Simulation summary

According to r2SCAN, the (10$\bar{1}$4) surface of NaTaO$_3$ (sodium tantalum oxide) (R$\bar{3}$c, No. 167) has a surface energy of 1.23 J/m2.